First-principles data

crystal	case	theory	remark	Cl 2p3/2 CLS vs. Cl-bonded Cl in gas-phase Cl2 [eV]
bare Si(100), with buckled dimers (p(2×2))	Cl atom (bonded to Si of the surface; one of 2 alike) of reacted Cl2 (split into 2 × Cl (on Si)), coverage 0.85 per nm²	PBEsol ΔSCF on r2SCAN+rVV10 geometries	not checked against measurements; other products may be lower	-3.99